[r2SCAN on HSE06 geometries] cubic gallium(III) arsenide, O_As–Sn_Ga pair, charge +1, spin 1/2, about C3v symmetry, nucleus: As with 4 Ga at 2.45 to 2.46 Å, 6.26 Å from the atom with the most spin, mean of 3 alike (remark: this charge is never the stable one): quadrupole coupling eQVzz/h of ⁷⁵As = 7.07 MHz, net spin on the atom (in its Voronoi cell) = 0.022 electrons
[HSE06] Al_Si near the interface of SiO₂ with the polar (0001) and (000-1) faces of 4H-SiC, 1.4 Å into the 4H-SiC from interface 2, the C face, (000-1), of 4H-SiC against SiO2, at a site bonded to 4 C (remark: one site in one model; this method missed its lab check): vertical level above valence band of 4H-SiC (charge 0 to -1) = 1.60 eV, relaxation energy after the vertical transition (charge 0 to -1) = 0.70 eV, vertical level above valence band of 4H-SiC (charge -1 to 0) = 0.34 eV, relaxation energy after the vertical transition (charge -1 to 0) = 0.56 eV, mass-weighted displacement ΔQ between the charge states (0/-1) = 1.1 amu^½ Å
[r2SCAN with semicore states] non-crystalline InGaZnO₄ formed by cooling at 3 kelvin per picosecond, In atom (bonded to 5 O at 2.02 to 2.20 Å), defect-free, quenched sample 6 (remark: such values missed their lab check, which had only other elements; a learned potential made the glass; the sign means little, as η is near 1): quadrupole coupling C_Q of ¹¹⁵In = -99 MHz
[r2SCAN+rVV10] bare Ir(111), band of the in-plane vibration of H bonded to three Ir (the lower in wavenumber of 2 such; one mode per cell) at the reacting site before the step SiH3* → SiH2* + H* (earlier: SiH4 dissociates at its bond to H), 1.0 nm² cell (remark: such values missed their lab check in r2SCAN+rVV10; one H had left the Si atom beforehand, which the equation doesn't show): harmonic wavenumber = 480 cm-1, harmonic wavenumber with D in place of H = 341 cm-1
[r2SCAN on HSE06 geometries] monoclinic zirconium oxide, Sc_Zr center, charge 0, spin 1/2, about C1 symmetry, nucleus: Zr with 7 O at 2.05 to 2.26 Å, 2.26 Å from the atom with the most spin (remark: a lower, rearranged state exists; the isotropic part lacks core polarization; in a test radical the isotropic part was over 25% off the all-electron value): axial ⁹¹Zr hyperfine coupling b (A∥ = a + 2b) = 0.49 MHz
[LAK on r2SCAN geometries] amorphous In-Ga-O with In:Ga = 3:1, O atom (bonded to 3 In and 1 Ga; 2.36 Å from the defect) at interstitial H (charge -1; as H on metal; nearest metals In at 1.8 Å, In at 1.9 Å, Ga at 2.8 Å, In at 3.1 Å and In at 3.4 Å) (remark: such values missed their lab check; a learned potential made the glass; usually not the lowest form at this charge): quadrupole coupling C_Q of ¹⁷O = 2.94 MHz
[r2SCAN] baddeleyite-type hafnium dioxide, S_O–V_O pair, on the O site with 3 Hf neighbours at a mean 2.08 Å and the O site with 3 Hf neighbours at a mean 2.08 Å, net spin 1 μB at charge +1 and 0 μB at charge 0, in a metastable form at charge 0 (remark: such values missed their lab check): relaxation energy (charge +1, from the geometry of charge 0) = 0.86 eV, Huang Rhys factor (charge +1, from the geometry of charge 0) = 30, effective phonon energy (charge +1, along the +1/0 configuration coordinate) = 22 meV, relaxation energy (charge 0, from the geometry of charge +1) = 0.77 eV, Huang Rhys factor (charge 0, from the geometry of charge +1) = 27, effective phonon energy (charge 0, along the +1/0 configuration coordinate) = 21 meV
[transition-state theory with Eckart tunneling on ωB97M-V//ωB97X-D3(BJ)] the gas-phase protolysis Mo(CH3O)Cl4 + CH3OH → Mo(CH3O)2Cl3 + HCl (remark: this method missed its lab check on rates; overstated, as the saddle lies below the reactants): log10 of the rate constant in cm³ molecule⁻¹ s⁻¹ (100 °C, high-pressure limit) = -13.7, log10 of the rate constant in cm³ molecule⁻¹ s⁻¹ (200 °C, high-pressure limit) = -14.0, log10 of the rate constant in cm³ molecule⁻¹ s⁻¹ (300 °C, high-pressure limit) = -14.1, log10 of the rate constant in cm³ molecule⁻¹ s⁻¹ (400 °C, high-pressure limit) = -14.2
[r2SCAN+rVV10] non-crystalline Al₂SiO₅, one Kr atom, at one cell's bottleneck, in a ring of 3 Al, 3 Si and 6 O atoms, centred 2.19 Å from the nearest atom of the undisturbed glass, closest contact Kr to O 2.56 Å, at the transition state (remark: a learned potential made the glass; bonds of the glass change): harmonic wavenumber of the guest with the glass held still (highest mode) = 220 cm-1, harmonic wavenumber of the guest with the glass held still (2nd highest mode) = 190 cm-1
[ωB97M-V/SMD//B3LYP-D4] aqueous-phase scission of the Si-O linkage by F⁻ in the Si(CH₃)(OH)₂-OSiH₃ cluster representing a low-κ organosilicate dielectric, 1 further explicit water, etchant at 1 mol/L, associative path (remark: this method missed its lab check; with so few waters the barrier may be far off): Gibbs energy barrier at 25 °C (largest rise from the reactants or any minimum reached first) = 39.5 kJ/mol, log10 of the Eyring rate per bond in s⁻¹ (25 °C, 1 mol/L of etchant) = 5.9, log10 of the second-order Eyring rate constant per bond in L mol⁻¹ s⁻¹ (25 °C, dilute limit) = 8.6
[PBEsol ΔSCF on HSE06 geometries] amorphous In₃GaZn₂O₈ capped with amorphous Al₂O₃, added N atom (bonded to 1 O at 1.47 Å and 3 In at 2.17 to 2.19 Å; 7.0 Å into the amorphous In3GaZn2O8 from the interface) at an O vacancy with added N (charge +1; 7.0 Å into the amorphous In3GaZn2O8 from the interface) in a stack (remark: atoms' shifts narrowly missed their lab check; one small model of the interface; includes a wider rearrangement of the stack): core-level N 1s binding energy (from the valence band maximum of amorphous In3GaZn2O8, calibrated to one measured line) = 396.88 eV
[r2SCAN+rVV10] adsorbate-free Pt (111) facet, surface Pt atom (bonded to H and 9 Pt; 0.1 Å above the adsorbate-free surface's top heavy atom; one of 2 alike) beside reacted dicobalt hexacarbonyl tert-butylacetylene (split into C12H9Co2O6 (on Pt) and H (on Pt)), coverage 0.94 per nm² (remark: other products may be lower): bond length Pt-H = 1.80 Å, shortest bond length Pt-Pt = 2.71 Å, longest bond length Pt-Pt = 2.88 Å
[transition-state theory on r2SCAN+rVV10] glassy SiO_x at x = 1.75 (Si₄₀O₇₀ structural model), one NH3 molecule, at one cell's bottleneck, in a ring of 10 Si and 9 O atoms, centred 1.86 Å from the nearest atom of the undisturbed glass, closest contact H to O 2.09 Å (remark: not checked against measurements; the glass is a bond-switching model; a lower path may be missing; uncertain by an order of magnitude or more; a real film may be far more permeable): log10 of the permeability in mol/(m s Pa) (that cell's, dilute gas, 200 °C) = -22.1, log10 of the permeability in mol/(m s Pa) (that cell's, dilute gas, 400 °C) = -20.2, log10 of the permeability in mol/(m s Pa) (that cell's, dilute gas, 900 °C) = -18.1
[r2SCAN] bixbyite indium sesquioxide [Ia-3], Ti_In–Oᵢ pair, charge -1, C1 symmetry, atom: the defect's O, with 1 Ti, 2 In and 4 O as neighbours: on-site force constant (stiffest axis, with all other atoms held) = 28.5 eV/Å², on-site force constant (middle axis, with all other atoms held) = 16.0 eV/Å², on-site force constant (softest axis, with all other atoms held) = 3.93 eV/Å²
[harmonic transition-state theory on r2SCAN+rVV10//rev-vdW-DF2] the reaction MoCp(CO)2(NO)* → MoCp(CO)(NO)* + CO* on Mo(110) precovered with 6.8 O per nm², 1.75 nm² cell (remark: the same calculation in rev-vdW-DF2 missed its lab check on clean surfaces' barriers; the barrier may be too high, as the path starts above the reactants' lowest state; may be too fast, as any rise to the separated fragments isn't counted): log10 of the reaction probability per collision from the gas (300 °C, if the layer doesn't block it) = 0.0
[RPBE on rescaled r2SCAN geometries] Ti (titanium) [P6₃/mmc], cleavage fracture on (11-20) planes, cut between atomic planes 1.47 Å apart (remark: not checked against measurements; a lower magnetic state may have been missed; in r2SCAN the structure is unstable, or nearly so, even before it's strained): relaxed work of separation (both faces together, in the 1×1 cell) = 3.50 J/m², rigid work of separation (both faces together, unrelaxed) = 3.79 J/m²
[r2SCAN with semicore states] amorphous Ga-Zn-O with Ga:Zn = 1:5, O atom (bonded to 4 Zn at 1.91 to 2.49 Å), defect-free, quenched sample 7 (remark: such values missed their lab check; a learned potential made the glass): quadrupole coupling C_Q of ¹⁷O = -4.38 MHz
[PBEsol on HSE06 geometries] B1 magnesia, Ti_Mg–V_Mg pair, charge +1, spin 1/2, about Cs symmetry, nucleus: Mg with 6 O at 2.01 to 2.23 Å, 2.23 Å from the atom with the most spin (remark: HSE06, which gave the structure, may spread the hole too far; the isotropic part lacks core polarization): isotropic ²⁵Mg hyperfine coupling a = 2.73 MHz, axial ²⁵Mg hyperfine coupling b (A∥ = a + 2b) = -0.47 MHz
[ωB97M-V//r2SCAN+rVV10] (10-14) facet of MgCl₂, ligand transfer Cl* + SiI(CH3)3 → I* + SiCl(CH3)3, which hands I to a top Mg atom (originally bonded to 5 Cl), 1.56 nm² cell (remark: r2SCAN+rVV10 missed its lab check on barriers; includes a rearrangement after desorption): overall barrier (largest rise from any state to a later one, desorption included) = 1.18 eV
[r2SCAN] an In vacancy near the interface of HfO2 on In-terminated InAs(001), 1.0 Å into the InAs from interface 2, the lower cation-terminated (001) face of InAs against HfO2, at a site bonded to 2 As + 2 O, Fermi level at the VBM of InAs, against tetragonal In (remark: one site in one model; the defect moves or rebonds away from this site; not checked against measurements): formation energy (charge +3) = 1.49 eV, formation energy (charge +2) = 1.76 eV, formation energy (charge +1) = 1.55 eV, formation energy (charge 0) = 2.25 eV, formation energy (charge -1) = 2.65 eV
[r2SCAN] Sr and Hf co-doped wurtzite AlN (25% and 25% of cation sites, respectively), stress-free, one quasi-random Al24Sr12Hf12N48 cell, lowest unconstrained path found for polarization reversal in 48 formula units (remark: not checked against measurements; the path passes a structure below both polar states): switching barrier = 15.3 meV per formula unit
[ωB97X-D3(BJ)] the transition state of the gas-phase ligand exchange RuCl4 + SiH2I2 → RuCl3I + SiH2ClI, singlet path: Si-Cl distance (forming bond) = 2.30 Å, Si-Cl Mayer bond order (forming bond) = 0.65
[PBEsol] AlN in the flat-layer P6_3/mmc-type hexagonal structure (planarity imposed), with Mg on 37.5% and Mo on 12.5% of cation sites, stress-free, one quasi-random Al24Mg18Mo6N48 cell (remark: not checked against measurements; an electronic state is unsure; a structure has almost no gap, so the k-mesh may be too coarse; a structure wasn't relaxed in its final electronic state; sensitive to the k-mesh or electronic state): energy relative to the wurtzite phase = -6.0 meV per formula unit
[r2SCAN] NbSi₂ (niobium disilicide) [P6₂22], La diffusion by exchange with a vacancy, on Si's site, paired with a vacancy of Si (remark: this method missed its lab check): activation energy of diffusion at a fixed vacancy concentration = -0.28 eV
[r2SCAN] zinc-blende aluminium arsenide, C_As–V_As pair, charge +2, Cs symmetry, local vibrational mode: the 6th highest of 8, in a phonon gap (remark: the structure may be metastable in r2SCAN): share of the mode's kinetic energy (on an Al 1.95 Å from the defect's C) = 0.26, share of the mode's kinetic energy (on an Al 2.03 Å from the defect's C, the higher in share of 2 such) = 0.12, share of the mode's kinetic energy (on the defect's C) = 0.10, share of the mode's kinetic energy (on an Al 2.03 Å from the defect's C, the lower in share of 2 such) = 0.10, share of the mode's kinetic energy (on a nearby As, the higher in share of 2 such) = 0.08, share of the mode's kinetic energy (on a nearby As, the lower in share of 2 such) = 0.07
[r2SCAN+rVV10//rev-vdW-DF2] H₂ adsorbed on Rh(111) already carrying 7.9 NH adsorbates per square nanometre, 1.01 nm² cell (remark: the slab's lower magnetic state isn't used; a rough estimate, and no saddle): energy to press the molecule through the layer, relative to the gas = 0.15 eV
[r2SCAN+rVV10] AlN in the flat-layer P6_3/mmc-type hexagonal structure (planarity imposed), with Mg on 4.17% and Ge on 4.17% of cation sites, stress-free, one quasi-random Al44Mg2Ge2N48 cell (remark: not checked against measurements): lattice constant a = 3.299 Å, lattice constant c = 4.157 Å
[LAK] Ti on Zr's site in a stack of amorphous ZrO2 between TiN(001) electrodes with 5.2 more O per nm², 2.3 Å from the electrode's outer plane at interface 1, at a site bonded to 1 N + 6 O, 8.6×10¹³ per cm² (remark: one site in one model): number of Bader electrons that the electrode gains from the defect = -0.04, Bader charge of the Ti atom = 2.36 e
[DD-PBE0 on HSE06 geometries] rutile titania, Pd_Ti center, charge +2, spin 1, about Cs symmetry (remark: a lower, rearranged state exists): net spin on all the O atoms = 1.92 electrons, net spin on all the Pd atoms = 0.19 electrons, net spin on all the Ti atoms = -0.12 electrons
[G0W0@ωB97X-D3(BJ)//ωB97X-D3(BJ)] gaseous IrCp(CO)(CNMe), name: carbonyl(cyclopentadienyl)(methyl isocyanide)iridium (remark: not checked against measurements): binding energy of occupied level 13 (counted from the highest, with levels of like energy grouped) = 15.7 eV, binding energy of occupied level 14 (counted from the highest, with levels of like energy grouped) = 16.1 eV, binding energy of occupied level 15 (counted from the highest, with levels of like energy grouped) = 17.6 eV, binding energy of occupied level 16 (counted from the highest, with levels of like energy grouped) = 18.1 eV, binding energy of occupied level 17 (counted from the highest, with levels of like energy grouped) = 18.1 eV, binding energy of occupied level 18 (counted from the highest, with levels of like energy grouped) = 22.6 eV
[r2SCAN molecular dynamics] reconstructed amorphous Al₂O₃ with OH, plus 0.9 HF per nm², recoil ejection of F from the surface, kick along the outward normal to the F atom, which has 1 F-Al bond to the surface and lies 0.72 Å below the highest atom, 1.11 nm² cell at 0 K (remark: not checked against measurements; a learned potential made the glass): outward kinetic energy left to the F once it has escaped (estimated after a recoil of 8.697 eV) = 0.34 eV, outward kinetic energy left to the F once it has escaped (estimated after a recoil of 10.32 eV) = 2.22 eV
[r2SCAN+rVV10] B/P co-doped amorphous silica (3 B and 2 P per 14 Si, Si₂₈B₆P₄O₇₅ supercell), reaction P=O + H2 → P(H)-OH of one molecule with one P=O bond, at one 1.45 Å bond picked for a low product, with the attacked P bonded to 4 O, and the double bond's O to 1 P, at the transition state (remark: the glass is a bond-switching model; other bonds change too): Bader charge of the attacked P = 3.66 e, Bader charge of the double bond's O = -1.38 e, Bader charge of the molecule's attacking H = -0.41 e, Bader charge of the transferred H = 0.43 e